Calculated properties

## AlNO$_4$ (space group P3$_1$21), +3% [0001]/[1$\bar{1}$00] shear strain
GLLB-SC results
remark: doubtful
hole mass (harmonic mean over directions): 6.066 m_e

## W$_2$SeTe$_3$ (space group Imm2)
DFT-PBE results
hole mass (harmonic mean over directions): 0.535 m_e